First-principles data

| Formula | Space group | Method | Result |
|---|---|---|---|
| RhN | Fm-3m | r2SCAN | density 9.72 g/cm³; cohesive energy 4.33 eV/atom; states at Fermi level 1.249 per eV per atom |
| Sn2Au3K | #15 | r2SCAN | density 8.47 g/cm³; energy above competing phases 56 meV/atom; cohesive energy 3.16 eV/atom; states at Fermi level 0.19 per eV per atom |